First-principles data

## amorphous InGaZnO4 (cooled at 3 K/ps), O atom (bonded to 3 Ga; 2.77 Å from the defect) at an O vacancy (charge 0; the missing O was bonded to 2 Ga and 2 Zn; nearest metals Ga at 1.5 Å, Zn at 1.8 Å, Zn at 1.9 Å, Ga at 2.4 Å and Zn at 3.5 Å)
r2SCAN meta-GGA results
remark: not checked against measurements; a learned potential made the glass; with the core hole its sign may differ
O 1s XPS binding energy shift (initial-state approximation) referenced to the mean of all O sites in the defect-free film: 0.60 eV
change in the atom's initial-state O 1s binding energy on introducing the defect: -0.11 eV

## SiO2(101) (α-cristobalite) with a trimethylsilyl (TMS) coverage of 2.4 nm⁻², bound through O, and an OH coverage of 2.4 nm⁻², etch step (*O)Si(CH3)3 + HF(g) + NH3(g) → (*O)SiF(CH3)2 + CH4(g) + NH3(g) (HF replacing CH3, with NH3 as the proton's relay), 1.63 nm² cell
transition-state theory on HSE06-D3(BJ)//r2SCAN+rVV10 results
remark: r2SCAN+rVV10 missed its lab check on barriers; a higher saddle may lie on the way
log10 of the surface reaction rate constant in s⁻¹ at 25 °C, from the adsorbed state: -25.0
log10 of the surface reaction rate constant in s⁻¹ at 250 °C, from the adsorbed state: -8.8
log10 of the surface reaction rate constant in s⁻¹ at 600 °C, from the adsorbed state: -0.2